Simulation summary

Crystal	Symmetry	Method	Result
erbium iodide (ErI3)	C2/m	r²SCAN+rVV10	CB effective mass m_n* within the layers 0.71 m_e; n-type DOS effective mass 1.0 m_e; effective density of states in the conduction band at 300 K 2.5e+19 cm⁻³; energy of the next conduction band above the lowest one 0.26 eV; effective mass of a hole (m*_h) 1.3 m_e; in-plane m_h* 2.1 m_e
Na2Fe(PO4)F	Pbcn	r²SCAN+U	formation energy from the elements -2.46 eV/atom
scandium zirconium tantalum oxide (ScZrTaO6)	P4_2nm	DFT-r2SCAN	Sc 3d PDOS per atom integrated over occupied states 1.1; mean energy of the filled scandium 3d states measured from the valence band edge -2.96 eV; Zr 4d PDOS per atom integrated over occupied states 1.7; mean energy of the filled zirconium 4d states measured from the valence band edge -3.44 eV; Ta 5d PDOS per atom integrated over occupied states 2.3; mean energy of the filled tantalum 5d states measured from the valence band edge -3.93 eV
lanthanum magnesium gold silicide (LaMgAuSi2)	I-4m2	DFT-r2SCAN	Si 3p PDOS per atom integrated over occupied states 3.3; barycentre of the filled part of the Si 3p band referenced to the Fermi energy -3.55 eV